Simulation summary

NiMo5Ir2 [P-4m2] by r²SCAN → ρ 12.92 g/cm^3, avg. NN distance rNN 2.495 Å, lattice constant a 4.906 Å, lattice constant c 4.928 Å, average Ni-site bond length (14 nearest neighbors) 2.835 Å
C9Cl5N [P-1] by HSE06+D3 → ρ 1.799 g/cm^3, avg. NN distance rNN 1.426 Å, lattice constant a 3.985 Å, b 11.52 Å, lattice constant c 12.27 Å, average distance from the Cl site to its first coordination shell 1.679 Å
Ba1 O3 Ti1 [P3m1] by GGA-PBEsol → ρ 5.742 g/cm^3, avg. NN distance rNN 2.109 Å, lattice constant a 3.550 Å, lattice constant c 6.178 Å, average distance from the O site to its first coordination shell 2.346 Å [expt.: Ba1 O3 Ti1 (perovskite, P4mm): density = 6 g/cm³ (approximate)]
Ca1 Nb1 O2 [R-3m] by GGA-PBEsol → ρ 5.942 g/cm^3, avg. NN distance rNN 2.262 Å, lattice constant a 3.074 Å, lattice constant c 16.91 Å, average Nb-site bond length (6 nearest neighbors) 2.260 Å
ordered Ta0.5Nb0.5C [C2/m], R-3m configuration by r²SCAN → ρ 11.04 g/cm^3, avg. NN distance rNN 2.228 Å
Br6 In2 Nb1 [C2/m] by r²SCAN → ρ 4.658 g/cm^3, avg. NN distance rNN 2.732 Å, lattice constant a 12.57 Å, b 7.388 Å, lattice constant c 7.656 Å, interaxial angle β in the conventional cell 126.5 degrees
Ge4 Sb2 Se7 [R-3m] by r²SCAN+rVV10 → ρ 5.792 g/cm^3, avg. NN distance rNN 2.787 Å, lattice constant a 3.984 Å, lattice constant c 68.01 Å, average distance from the Se site to its first coordination shell 2.831 Å
F6 Lu1 W1 [Fm-3m] by r²SCAN → ρ 5.369 g/cm^3, avg. NN distance rNN 2.058 Å, lattice constant a 8.363 Å, average Lu-site bond length (6 nearest neighbors) 2.135 Å
Fe6 Ge4 Si1 Sn1 [P6/mmm] by GGA-PBEsol → ρ 7.548 g/cm^3, avg. NN distance rNN 2.450 Å, lattice constant a 4.986 Å, lattice constant c 7.891 Å, average Fe-site bond length (10 nearest neighbors) 2.473 Å
ordered MgSn0.5Ge0.5S3 [R3] by r²SCAN+D3(BJ) → ρ 3.654 g/cm^3, avg. NN distance rNN 2.440 Å, lattice constant a 6.299 Å, lattice constant c 17.15 Å, average Mg-site bond length (3 nearest neighbors) 2.506 Å
F1 Li1 O2 [P4_2/ncm] by rev-vdW-DF2 → ρ 1.799 g/cm^3, avg. NN distance rNN 1.632 Å, lattice constant a 4.922 Å, average F-site bond length (2 nearest neighbors) 1.535 Å
vacancy-ordered double perovskite Cs2SnBr6 [Fm-3m] by r²SCAN → ρ 4.339 g/cm^3, avg. NN distance rNN 2.908 Å, lattice constant a 10.98 Å, average Sn-site bond length (6 nearest neighbors) 2.630 Å [expt.: a = 10.79 Å (J1_1 (K2PtCl6 type), diffraction)]
Mo1 Ta1 [Fd-3m] by r²SCAN → ρ 13.80 g/cm^3, avg. NN distance rNN 2.786 Å, lattice constant a 6.435 Å, average Ta-site bond length (8 nearest neighbors) 2.786 Å
Ag2 Be1 Pb1 Se4 [I-4] by r²SCAN → ρ 6.144 g/cm^3, avg. NN distance rNN 2.398 Å, lattice constant a 5.997 Å, lattice constant c 11.24 Å, average Pb-site bond length (4 nearest neighbors) 2.689 Å
Ga2InAs2Sb [P3m1] by r²SCAN → ρ 5.442 g/cm^3, avg. NN distance rNN 2.551 Å, lattice constant a 4.208 Å, lattice constant c 20.93 Å, average In-site bond length (4 nearest neighbors) 2.662 Å
L12 LaSn3 [Pm-3m] by GGA-PBEsol → ρ 7.748 g/cm^3, avg. NN distance rNN 3.347 Å, lattice constant a 4.734 Å, average La-site bond length (12 nearest neighbors) 3.347 Å [expt.: a = 4.77 Å (L1_2)]
ordered PuSe0.25S0.75 [Pm-3m], under biaxial strain of +0.8% in the (001) plane by GGA-PBEsol → ρ 10.84 g/cm^3, avg. NN distance rNN 2.788 Å, shortest Pu–neighbor distance in the first coordination shell 2.788 Å, first-shell Pu bond distance (max.) 2.812 Å, (001) out-of-plane strain -0.037 %
Bi1 Sb1 Sn2 Te5 [Cmc2_1] by r²SCAN → ρ 5.952 g/cm^3, avg. NN distance rNN 2.975 Å, lattice constant a 4.365 Å, b 19.05 Å, lattice constant c 16.19 Å, average distance from the Te site to its first coordination shell 3.293 Å
Cu3 Ir2 Pt2 [C2/m] by r²SCAN → ρ 16.87 g/cm^3, avg. NN distance rNN 2.612 Å, lattice constant a 11.51 Å, b 2.707 Å, lattice constant c 6.595 Å, interaxial angle β in the conventional cell 112.3 degrees
Cu7 Fe1 [Fm-3m] by GGA-PBEsol (remark: not the ground state) → ρ 9.109 g/cm^3, avg. NN distance rNN 2.527 Å, lattice constant a 7.147 Å, average Cu-site bond length (12 nearest neighbors) 2.527 Å
Hf1 K2 Li2 Te4 [C2/m] by HSE → ρ 4.780 g/cm^3, avg. NN distance rNN 2.906 Å, lattice constant a 16.12 Å, b 4.325 Å, lattice constant c 8.309 Å, interaxial angle β in the conventional cell 110.5 degrees
Mg2C [Fm-3m], -0.75% biaxial strain in the (001) plane by HSE → ρ 2.579 g/cm^3, avg. NN distance rNN 2.332 Å, shortest C–neighbor distance in the first coordination shell 2.332 Å, first-shell C bond distance (max.) 2.332 Å, (001) out-of-plane strain 0.006 % [expt.: unstrained Mg2C (cubic, Fm-3m): density = 2.503 g/cm³]
W2IrPtNi2 [P4mm] by r²SCAN → ρ 17.64 g/cm^3, avg. NN distance rNN 2.632 Å, lattice constant a 2.715 Å, lattice constant c 11.14 Å, average Ir-site bond length (12 nearest neighbors) 2.742 Å
SrAuAl2Ge [I4mm] by r²SCAN → ρ 6.544 g/cm^3, avg. NN distance rNN 2.708 Å, lattice constant a 4.299 Å, lattice constant c 11.29 Å, average Al-site bond length (8 nearest neighbors) 2.830 Å
YS [P63/mmc], started as wurtzite by r²SCAN → ρ 3.912 g/cm^3, avg. NN distance rNN 2.688 Å, lattice constant a 4.656 Å, lattice constant c 5.471 Å, minimum Y–neighbor distance d_min 2.688 Å [expt.: YS (Fm-3m): density = 4.83 g/cm³]
TaAg [P4/mmm] by r²SCAN → ρ 13.84 g/cm^3, avg. NN distance rNN 2.826 Å, lattice constant a 2.826 Å, lattice constant c 4.339 Å, average Ag-site bond length (14 nearest neighbors) 3.064 Å
Br2 Cl2 K2 Zn1 [I4/mmm] by r²SCAN → ρ 3.142 g/cm^3, avg. NN distance rNN 2.743 Å, lattice constant a 4.945 Å, lattice constant c 16.18 Å, average Zn-site bond length (6 nearest neighbors) 2.512 Å
Al2 O4 Sr1 [P2_1/m] by HSE → ρ 4.399 g/cm^3, avg. NN distance rNN 1.970 Å, lattice constant a 5.614 Å, b 3.839 Å, lattice constant c 7.339 Å, interaxial angle β in the conventional cell 101.1 degrees
Y3Te2S2 [C2/m] by GGA-PBEsol → ρ 4.855 g/cm^3, avg. NN distance rNN 2.788 Å, lattice constant a 14.72 Å, b 4.133 Å, lattice constant c 6.988 Å, interaxial angle β in the conventional cell 109.5 degrees
Cr1 P2 [P-6m2] by r²SCAN → ρ 4.388 g/cm^3, avg. NN distance rNN 2.212 Å, lattice constant a 3.198 Å, lattice constant c 4.869 Å, average distance from the P site to its first coordination shell 2.175 Å
Y5LiIn4 [P4/mmm] by r²SCAN → ρ 5.762 g/cm^3, avg. NN distance rNN 3.234 Å, lattice constant a 3.645 Å, lattice constant c 19.75 Å, average Li-site bond length (8 nearest neighbors) 3.196 Å
Co3 Ga2 Sn2 [R-3m] by r²SCAN → ρ 8.926 g/cm^3, avg. NN distance rNN 2.454 Å, lattice constant a 4.246 Å, lattice constant c 19.79 Å, average Sn-site bond length (7 nearest neighbors) 2.595 Å